Calculated properties

## S2W, two-dimensional structure, biaxially strained in-plane by -2%
PBE results
ionization energy: 5.62 eV

## rutile GeO2, (100)-oriented surface, t_film = 6.6 Å
PBEsol results
ionization energy: 8.48 eV